r2SCAN meta-GGA run on ScPt2Zn4 (P42/mnm) finished: nearest neighbours (Zn–Zn) = 2.53 Å, nearest neighbours (Pt–Zn) = 2.55 Å, nearest neighbours (Sc–Pt) = 2.85 Å
r2SCAN meta-GGA run on CaScPt (P4/nmm) finished: field gradient Vzz (Ca) = -1.03 ×10²¹ V/m², field gradient's asymmetry (Ca) = 0.00, quadrupole coupling size (Ca) = 1.01 MHz, highest NQR line (Ca) = 0.217 MHz, field gradient Vzz (Sc) = 1.10 ×10²¹ V/m², field gradient's asymmetry (Sc) = 0.00
r2SCAN meta-GGA run on Au2ZnAl6 (Immm) finished: energy of formation = -0.32 eV per atom
r2SCAN+rVV10 run on AuGa5Te8 (C2) finished: distance to the next valence band = 0.04 eV
r2SCAN meta-GGA run on Co3Si (Cmcm) finished: site moments (Si) = -0.05 μB
r2SCAN meta-GGA run on YCoP (P6_3/mmc) finished: states at the Fermi level = 0.57 per eV per atom
r2SCAN meta-GGA run on filled skutterudite YbFe4P12 finished: field gradient Vzz (Yb) = 0.00 ×10²¹ V/m², field gradient Vzz (Fe) = 4.60 ×10²¹ V/m², field gradient's asymmetry (Fe) = 0.00, field gradient Vzz (P) = -5.50 ×10²¹ V/m², field gradient's asymmetry (P) = 0.67
r2SCAN meta-GGA run on ZrFe4B4 (P42/nmc) finished: colour CIELAB (L*) = 78, colour CIELAB (a*) = -1, colour CIELAB (b*) = 4, colour CIELAB (C*) = 4
r2SCAN meta-GGA run on Co2HfIn (P4/mmm) finished: sizes of spin moments (with spin-orbit coupling, Co) = 1.35 μB
r2SCAN meta-GGA run on PrZr2F11 (Ibam) finished: electron mass (along a) = 1.9 m_e, electron mass (along b) = 2.4 m_e, electron mass (along c) = 30 m_e
r2SCAN+rVV10 run on C10H12N2NiO6S2 (P-1) finished: nearest neighbours (H–O) = 0.98 Å, nearest neighbours (H–C) = 1.08 Å, nearest neighbours (N–C) = 1.34 Å, nearest neighbours (C–C) = 1.38 Å, nearest neighbours (O–S) = 1.52 Å, nearest neighbours (N–Ni) = 2.05 Å
r2SCAN+rVV10 run on La5SnBi4 (I4/m) finished: states at the Fermi level per eV per atom of its element (La 5d) = 0.30, states at the Fermi level per eV per atom of its element (La 4f) = 0.089, states at the Fermi level per eV per atom of its element (Sn 5s) = 0.005, states at the Fermi level per eV per atom of its element (Sn 5p) = 1.59, states at the Fermi level per eV per atom of its element (Bi 6s) = 0.003, states at the Fermi level per eV per atom of its element (Bi 6p) = 0.31
r2SCAN meta-GGA run on Ti4SiN2 (Cmcm) finished: resistivity times mean free path along worst axis = 34.1 ×10⁻¹⁶ Ω m²
r2SCAN meta-GGA run on Y2Pt4Zn3Al (P-4m2) finished: plasma frequency = 4.90 eV, rms Fermi velocity = 6.07 ×10⁵ m/s, resistivity times mean free path = 12.9 ×10⁻¹⁶ Ω m², lowest plasma frequency = 4.40 eV, highest plasma frequency = 5.14 eV, resistivity times mean free path along best axis = 11.2 ×10⁻¹⁶ Ω m²
r2SCAN meta-GGA run on TlNi2Se2 (I4/mmm) finished: bulk modulus = 48 GPa
r2SCAN meta-GGA run on YPd4Zn2Al (R-3m) finished: wavelength (dip in reflectance) = 400 nm, reflectance (dip in reflectance) = 35 %
r2SCAN meta-GGA run on sodium thiosulfate (P2_1/c) finished: mean Bader basin volume (Na) = 9.0 Å³, mean Bader basin volume (S) = 19.6 Å³, mean Bader basin volume (O) = 17.2 Å³
r2SCAN meta-GGA run on Sr2ZnTaO6 (P2_1/c) finished: plasma frequency = 2.00 eV, rms Fermi velocity = 2.54 ×10⁵ m/s, resistivity times mean free path = 35.5 ×10⁻¹⁶ Ω m², lowest plasma frequency = 1.96 eV, highest plasma frequency = 2.02 eV, resistivity times mean free path along best axis = 34.5 ×10⁻¹⁶ Ω m²
r2SCAN meta-GGA run on CsTl(SeO4)2 (R-3) finished: mean Bader charge (Cs) = 0.92 e, mean Bader charge (Tl) = 1.83 e, mean Bader charge (Se) = 2.96 e, mean Bader charge (O) = -1.08 e
r2SCAN+U run on V3OF7 (C222_1) finished: nearest neighbours (V–O) = 1.78 Å, nearest neighbours (V–F) = 1.93 Å
r2SCAN meta-GGA run on KYb3F10 (Fm-3m) finished: field gradient Vzz (K) = 0.00 ×10²¹ V/m²
r2SCAN meta-GGA run on Pd2BiAs (P21/c) finished: nearest neighbours (Pd–As) = 2.52 Å, nearest neighbours (Pd–Bi) = 2.84 Å
r2SCAN meta-GGA run on Ag2Ga5Al5 (C2/m) finished: plasma frequency = 7.09 eV, rms Fermi velocity = 9.81 ×10⁵ m/s, resistivity times mean free path = 10.3 ×10⁻¹⁶ Ω m², lowest plasma frequency = 5.48 eV, highest plasma frequency = 8.98 eV, resistivity times mean free path along best axis = 7.08 ×10⁻¹⁶ Ω m²
r2SCAN meta-GGA run on SrMg3Al8 (P3m1) finished: volume = 19.8 Å³ per atom
r2SCAN+rVV10 run on Y4RhTe2Se (P2/m) finished: nearest neighbours (Y–Rh) = 2.76 Å, nearest neighbours (Y–Se) = 2.90 Å, nearest neighbours (Y–Te) = 3.07 Å
r2SCAN+rVV10 run on Ba2S3 (I4_1md) finished: distance to the next valence band = 0.29 eV
r2SCAN meta-GGA run on α'-strontium orthosilicate finished: hole mass (along b) = 2.1 m_e, hole mass (along a) = 3.0 m_e, hole mass (along c) = 4.2 m_e
r2SCAN shifted to the HSE06 gap run on Sr3Cu2RhO9 (P-3m1) finished: refractive index at long wavelengths = 4.18, electronic permittivity = 17.4, refractive index at 589 nm = 3.47, birefringence at long wavelengths = 0.262, birefringence at 589 nm = 0.378, onset of direct absorption at 1 per μm = 1.12 eV
r2SCAN shifted to the HSE06 gap run on ThSF2 (Pmmn) finished: refractive index at 589 nm (along a) = 2.19, refractive index at 589 nm (along b) = 2.37, refractive index at 589 nm (along c) = 2.17
HSE06 hybrid DFT run on Ba2GaMoO6 (I4/mmm) finished: theoretical least direct gap = 1.55 eV
r2SCAN+U run on cubic quadruple perovskite PbMn7O12 finished: site moments (O) = -0.05 μB
r2SCAN meta-GGA run on Sc3ZrSi8 (Pmm2) finished: reflectance (450 nm) = 48 %, reflectance (550 nm) = 53 %, reflectance (633 nm) = 56 %, reflectance (650 nm) = 56 %